ωB97M-V with measured sublimation enthalpies gives the reaction Ru(MeCp)2(g) + CH3CH(CH3)OH(g) → Ru(s) + CH3C(CH3)O(g) + 4 CH3CCH(g) (remark: this method missed its lab check) a ΔH_298K for the reaction of 6.57 eV.
ωB97M-V with measured sublimation enthalpies gives the reaction Mo(PhEt)2(g) + 22 CH3CH2OH(g) → Mo(s) + 22 CH3CHO(g) + 16 CH4(g) (PhEt: ethylbenzene) (remark: this method missed its lab check) a ΔH_298K for the reaction of 0.96 eV.